Simulation summary

formula, symmetry, case, functional, remark, result
KAgC2, P4/mmm, -0.75% biaxial strain in the (110) plane, rMS-RPBEl, -, "energy relative to the unstrained cell 1.445 meV/atom; mean in-plane stress, positive in tension -1.111 GPa"
LiO, C2/m, -2.4% uniaxial strain along [010], GGA-PBEsol, -, "energy relative to the unstrained cell 1.678 meV/atom; uniaxial stress, positive in tension -2.179 GPa"
titanium selenide (Ti2Se3), "R-3c, #167", "(0001) biaxial strain, ε = +1%", HISS, -, "energy relative to the unstrained cell 1.516 meV/atom; mean in-plane stress, positive in tension 1.127 GPa"
lithium calcium cobalt hydride (LiCaCoH6), "F-43m, #216", "(110) biaxial strain, ε = +2%", r²SCAN, -, "energy relative to the unstrained cell 1.895 meV/atom; mean in-plane stress, positive in tension 1.693 GPa"
wurtzite GaAs, P63mc, "+3% biaxial strain in the (11-20) plane, other dimensions held", GFN1-xTB (tight binding), -, "energy relative to the unstrained cell 17.04 meV/atom; mean in-plane stress, positive in tension 3.530 GPa"
potassium lanthanum niobium oxide (KLa2NbO6), "C2/m, #12", "(010) biaxial strain, ε = +3%", r²SCAN, -, "energy relative to the unstrained cell 16.35 meV/atom; mean in-plane stress, positive in tension 5.094 GPa"
Al3BN4, "P-43m, #215", "(110) biaxial strain, ε = +0.5%", r²SCAN, -, "energy relative to the unstrained cell 0.780 meV/atom; mean in-plane stress, positive in tension 2.696 GPa"
GaAlB2N4, "Amm2, #38", "(001) biaxial strain, ε = +1.6%", OFR2, -, "energy relative to the unstrained cell 5.707 meV/atom; mean in-plane stress, positive in tension 7.049 GPa"
chalcopyrite copper indium diselenide, "I-42d, #122", "+2.4% biaxial strain in (110), no Poisson relaxation", r²SCAN, -, "energy relative to the unstrained cell 11.79 meV/atom; mean in-plane stress, positive in tension 3.041 GPa"
Mg2SnPbS2Se2, "Cm, #8", under uniaxial strain of +1% in the [001] direction, r2SCAN+rVV10+SOC, -, "energy relative to the unstrained cell 0.417 meV/atom; uniaxial stress, positive in tension 0.587 GPa"
boron nitride (BN), "F-43m, #216", "+3.6% [001] uniaxial strain, lateral dimensions fixed", PET-OMAD-S (machine-learned potential), -, "energy relative to the unstrained cell 16.60 meV/atom; uniaxial stress, positive in tension 24.97 GPa"
silver aluminum telluride (AgAlTe2), "I-42d, #122", "(110) biaxial strain, ε = -1.6%", r²SCAN, -, "energy relative to the unstrained cell 3.782 meV/atom; mean in-plane stress, positive in tension -1.233 GPa"
zinc oxide (ZnO), "I4cm, #108", "(110) biaxial strain, ε = -1.5%", CHGNet 0.3.0 (machine-learned potential), -, "energy relative to the unstrained cell 3.454 meV/atom; mean in-plane stress, positive in tension -2.698 GPa"
In4AsPSb2, "I-4, #82", under uniaxial strain of +2% in the [001] direction, LDA, -, "energy relative to the unstrained cell 1.584 meV/atom; uniaxial stress, positive in tension 0.914 GPa"
B19 MoIr, "Pmma, #51", under uniaxial strain of -3% in the [001] direction, r²SCAN, doubtful, energy relative to the unstrained cell 22.34 meV/atom
hcp Ru, P63/mmc, +1% uniaxial strain along [1-100], EAM (force field), -, "energy relative to the unstrained cell 1.924 meV/atom; uniaxial stress, positive in tension 4.283 GPa"
scandium indium gallium nitride (Sc2InGaN4), "R3m, #160", under uniaxial strain of +0.8% in the [0001] direction, GGA-PBEsol, -, "energy relative to the unstrained cell 0.737 meV/atom; uniaxial stress, positive in tension 2.966 GPa"
strontium scandium indium oxide (Sr2Sc3InO8), "Cm, #8", "(100) biaxial strain, ε = +1.5%", r2SCAN+SOC, -, "energy relative to the unstrained cell 4.793 meV/atom; mean in-plane stress, positive in tension 3.927 GPa"
Hg2SeTe, "P3m1, #156", under uniaxial strain of +0.75% in the [1-100] direction, Stillinger-Weber (force field), -, "energy relative to the unstrained cell 0.244 meV/atom; uniaxial stress, positive in tension 0.334 GPa"
Sr2AlNbO6, Fm-3m, -1% biaxial strain in the (001) plane, GGA-PBEsol, -, "energy relative to the unstrained cell 2.842 meV/atom; mean in-plane stress, positive in tension -3.707 GPa"
Mg5S4Te, I-4m2, +1% biaxial strain in the (001) plane, r2SCAN+D3(BJ)-ATM, -, "energy relative to the unstrained cell 0.653 meV/atom; mean in-plane stress, positive in tension 0.422 GPa"
Pb3SnS4, C2/m, "+1.5% biaxial strain in the (001) plane, other dimensions held", r²SCAN, -, "energy relative to the unstrained cell 5.022 meV/atom; mean in-plane stress, positive in tension 1.977 GPa"
copper selenophosphate (Cu3PSe4), "P-43m, #215", "+1% biaxial strain in (001), no Poisson relaxation", SevenNet-l3i5 (machine-learned potential), -, "energy relative to the unstrained cell 1.747 meV/atom; mean in-plane stress, positive in tension 1.307 GPa"
GaAl2N3, P4/nmm, +2.4% biaxial strain in the (110) plane, BLYP, -, "energy relative to the unstrained cell 8.844 meV/atom; mean in-plane stress, positive in tension 6.293 GPa"
thortveitite-type indium disilicate, -, under uniaxial strain of +1% in the [001] direction, PET-MAD-S 1.6 (machine-learned potential), -, "energy relative to the unstrained cell 0.543 meV/atom; uniaxial stress, positive in tension 1.471 GPa"
zinc blende ZnS, -, "+2% biaxial strain in (110), no Poisson relaxation", r²SCAN, -, "energy relative to the unstrained cell 8.321 meV/atom; mean in-plane stress, positive in tension 3.446 GPa"
beryllium mercury selenide (BeHg4Se5), "I-4, #82", "(001) biaxial strain, ε = +2%", GGA-PBEsol, -, "energy relative to the unstrained cell 3.051 meV/atom; mean in-plane stress, positive in tension 0.950 GPa"
Ga2AlN2P, "Imm2, #44", "(100) biaxial strain, ε = +0.5%", r2SCAN+D4, -, "energy relative to the unstrained cell 0.683 meV/atom; mean in-plane stress, positive in tension 1.711 GPa"
Hf2RuCu, Fm-3m, +0.8% uniaxial strain along [110], PET-OMAD-S (machine-learned potential), -, "energy relative to the unstrained cell 0.448 meV/atom; uniaxial stress, positive in tension 1.074 GPa"
rhombohedral double perovskite Ba2BiSbO6, -, "+2% biaxial strain in (0001), no Poisson relaxation", PBEsol+D3(BJ), -, "energy relative to the unstrained cell 11.67 meV/atom; mean in-plane stress, positive in tension 5.686 GPa"
GeSi3, "R3m, #160", "(0001) biaxial strain, ε = +1.6%", GFN1-xTB (tight binding), -, "energy relative to the unstrained cell 5.899 meV/atom; mean in-plane stress, positive in tension 2.547 GPa"
gallium aluminum nitride (GaAlN2), "R3m, #160", "(0001) biaxial strain, ε = +2%", PET-OMat-S (machine-learned potential), -, "energy relative to the unstrained cell 11.79 meV/atom; mean in-plane stress, positive in tension 8.158 GPa"